DFT results

Calculations on orthorhombic TiWAs2 in Imm2 (-1% biaxial strain in the (010) plane) with DFT-PBEsol yield a lowest optical phonon frequency at Γ (imaginary shown as negative) of 139.4 1/cm.
Calculations on Al3BSb2As2 in Pmm2 with DFT (LDA) yield a lowest optical phonon frequency at Γ (imaginary shown as negative) of 44.00 1/cm.
With DFT-PBE, we obtain for rhombohedral ordered Mg0.5Zn0.5Se in R-3m (at 0.5 GPa) a lowest optical phonon frequency at Γ (imaginary shown as negative) of 43.68 1/cm.
Calculations on hexagonal niobium carbide (NbC) in P-6m2 (on the lattice of NbN) with PET-OMAD-S (machine-learned potential) yield a lowest optical phonon frequency at Γ (imaginary shown as negative) of 482.0 1/cm.
Calculations on trigonal ordered ZnS0.75Se0.25 in P3m1 with Stillinger-Weber (force field) yield a lowest optical phonon frequency at Γ (imaginary shown as negative) of 59.22 1/cm.
With PET-OMat-S (machine-learned potential), we obtain for monoclinic ordered Ge0.25Si0.75 in C2/m (at 2 GPa) a lowest optical phonon frequency at Γ (imaginary shown as negative) of 88.95 1/cm.
Calculations on Ir4GeSi in R-3m with PET-OMat-S (machine-learned potential) yield a lowest optical phonon frequency at Γ (imaginary shown as negative) of 73.93 1/cm.
Calculations on LaScNb2O8 in I-4 with SevenNet-l3i5+D3(BJ) (machine-learned potential) yield a lowest optical phonon frequency at Γ (imaginary shown as negative) of 90.93 1/cm.
With DFT-PBEsol, we obtain for rock salt indium nitride (-1.5% biaxial strain in the (001) plane) a lowest optical phonon frequency at Γ (imaginary shown as negative) of 212.4 1/cm.
With DFT-r2SCAN, we obtain for Sn3S2Te in P-3m1 a lowest optical phonon frequency at Γ (imaginary shown as negative) of -80.50 1/cm.
Calculations on CuPt-ordered InP0.5As0.5 (+3% biaxial strain in the (0001) plane) with DFT-PBE yield a lowest optical phonon frequency at Γ (imaginary shown as negative) of 48.25 1/cm.
Calculations on trigonal YAl4BN6 in P3m1 with SevenNet-0 (machine-learned potential) yield a lowest optical phonon frequency at Γ (imaginary shown as negative) of 24.25 1/cm.
Calculations on La2Sc2SnSi in I4mm with PET-OMAD-S (machine-learned potential) yield a lowest optical phonon frequency at Γ (imaginary shown as negative) of 69.91 1/cm.
Calculations on cubic lithium bismuthide with DFT-PBE yield a lowest optical phonon frequency at Γ (imaginary shown as negative) of 156.8 1/cm.
With DFT-PBEsol, we obtain for fluorite-type PtAl2 in Fm-3m (-2% biaxial strain in the (001) plane) a lowest optical phonon frequency at Γ (imaginary shown as negative) of 247.0 1/cm.
With DFT-PBE, we obtain for tetragonal LiCuIn2Se4 in I-4 (-3.6% biaxial strain in the (001) plane, other dimensions held) a lowest optical phonon frequency at Γ (imaginary shown as negative) of 50.77 1/cm.
Calculations on hexagonal close-packed ruthenium (-1% biaxial strain in the (0001) plane) with DFT-PBEsol yield a lowest optical phonon frequency at Γ (imaginary shown as negative) of 196.9 1/cm.
With DFT-r2SCAN, we obtain for orthorhombic Sr3ZrSn2O9 in Pmm2 (remark: doubtful) a lowest optical phonon frequency at Γ (imaginary shown as negative) of 42.90 1/cm.
With SevenNet-l3i5 (machine-learned potential), we obtain for monoclinic Mn3FeSb4 in P2/m a lowest optical phonon frequency at Γ (imaginary shown as negative) of 45.68 1/cm.
Calculations on Ni2AuSn in Fm-3m with DFT (LDA) yield a lowest optical phonon frequency at Γ (imaginary shown as negative) of 139.6 1/cm.
Calculations on Mg2ZnO3 in P-3m1 with RPBE+D4 yield a lowest optical phonon frequency at Γ (imaginary shown as negative) of 133.3 1/cm, an average ε_∞ of 3.745, an isotropically averaged refractive index n(λ → ∞) of 1.935 and a refractive index difference n_e − n_o of -0.018.
With PET-OMat-S (machine-learned potential), we obtain for hexagonal CoSb6S2 in P-62m a lowest optical phonon frequency at Γ (imaginary shown as negative) of -144.9 1/cm.
With DFT-r2SCAN, we obtain for hexagonal zirconium nitride (ZrN) in P6_3/mmc (-1.6% biaxial strain in the (0001) plane) a lowest optical phonon frequency at Γ (imaginary shown as negative) of 182.3 1/cm.
Calculations on tetragonal Fe6PtNi in P4/mmm with DFT-PBEsol yield a lowest optical phonon frequency at Γ (imaginary shown as negative) of 127.5 1/cm.
With DFT-r2SCAN, we obtain for orthorhombic K2GeAs2 in Ibam a lowest optical phonon frequency at Γ (imaginary shown as negative) of 66.00 1/cm.
Calculations on SnSi3 in P-4m2 (-1.5% biaxial strain in the (001) plane) with GFN1-xTB (tight binding) yield a lowest optical phonon frequency at Γ (imaginary shown as negative) of 70.64 1/cm.
With SevenNet-0+D3(BJ) (machine-learned potential), we obtain for SrCaHf2O6 in P4/mmm a lowest optical phonon frequency at Γ (imaginary shown as negative) of -126.6 1/cm.
Calculations on tetragonal ordered Zr0.75Ti0.25N in P4/mmm (-0.75% biaxial strain in the (001) plane) with DFT-PBE yield a lowest optical phonon frequency at Γ (imaginary shown as negative) of 138.4 1/cm.
Calculations on orthorhombic ordered W0.5Mo0.5 in Cmmm (-1.5% biaxial strain in the (001) plane) with DFT-PBEsol yield a lowest optical phonon frequency at Γ (imaginary shown as negative) of 144.3 1/cm.
With DFT-PBEsol, we obtain for rhombohedral CuAsTe2 in R-3m a lowest optical phonon frequency at Γ (imaginary shown as negative) of -53.00 1/cm.
Calculations on cubic AgCu2Ni in F-43m with EAM (force field) yield a lowest optical phonon frequency at Γ (imaginary shown as negative) of 158.6 1/cm.
With DFT-PBE, we obtain for tetragonal zirconium silicate (ZrSiO4) in P-42_1m a lowest optical phonon frequency at Γ (imaginary shown as negative) of 36.16 1/cm, an average ε_∞ of 4.617, an isotropically averaged refractive index n(λ → ∞) of 2.149 and a refractive index difference n_e − n_o of 0.108. In experiments on ZrSiO4 (zircon, I41/amd), the electronic permittivity is 3.84 (above 10^12 Hz), the refractive index is 1.95 (at 589 nm) and the size of the birefringence is 0.055 (at 589 nm).